Computed values

According to r2SCAN meta-GGA, Pd4Pt5Ga4 in #87 has an elastic tensor component C11 of 246 GPa, an elastic tensor component C12 of 176 GPa, an elastic tensor component C13 of 164 GPa, an elastic tensor component C33 of 260 GPa, an elastic tensor component C44 of 51.9 GPa and an elastic tensor component C66 of 51.3 GPa.

At the r2SCAN meta-GGA level, ScWB3 in Cmcm shows an elastic tensor component C44 of 244 GPa, an elastic tensor component C55 of 258 GPa and an elastic tensor component C66 of 263 GPa.